Simulation summary

Ca2AgO2Br2 [I4/mmm] was studied in r²SCAN+rVV10, where its volume equals 19 Å3/atom.
Within r2SCAN meta-GGA, the point defect Mg_i in SnHg2SiP4 [I-4] is found to have a M_tot(host cell + one Mg atom) − M_tot(host cell) of 0.00 μB.
Ba3Rb2I8 [C2/m] was studied in r²SCAN+rVV10, where its volume equals 56 Å3/atom.
Within r²SCAN, with a whole hole, AgBC4N4 [P-43m] (element: N, hole: whole) is found to have an energy of the first inflection in the nitrogen K-edge XANES in the full core-hole (FCH) approximation of 399.4 eV, a N K-edge first-peak energy with a full core hole of 399.8 eV, a X-ray absorption cross section at the first maximum of the nitrogen K edge in the full-core-hole approximation of 7.596 Mb and a N K-edge XAS energy at maximum intensity, E_max (FCH) of 399.8 eV.
Ni4SrO8 [R-3m] was studied in r²SCAN+U+rVV10, where its crystallographic density Dx equals 4.55 g/cc and its E_hull (compound itself excluded from the hull) equals 63 meV atom⁻¹.
Pd6Ca2Sb [Fm-3m] was studied in r2SCAN meta-GGA, where its total magnetic moment per atom equals 0.0 μB per atom.
NiCa4O6 [R-3c] was studied in r2SCAN meta-GGA, where its K0 equals 125 GPa.
Within r2SCAN meta-GGA, V16Se15I [Cm] is found to have a volume of 19 Å3/atom.
RbLiSnO2 [C2/m] was studied in HSE06 hybrid DFT, where its theoretical min. direct gap equals 2.41 eV and its theoretical band gap with SOC equals 2.39 eV.
SnLiTe2 [C2/c] was studied in r²SCAN+rVV10, where its lowest E_f (antisite pair) equals 0.08 eV.
Within r²SCAN+rVV10, Sn16In31HfS16 [P2] is found to have a crystallographic density Dx of 5.25 g/cc, an E_hull (compound itself excluded from the hull) of 125 meV atom⁻¹, a cohesion energy of 3.30 eV per atom and a total DOS at the Fermi energy of 0.03 per eV per atom.
Y2OS2 [P21/c] was studied in r2SCAN meta-GGA, where its ΔEf equals -3.0 eV per atom.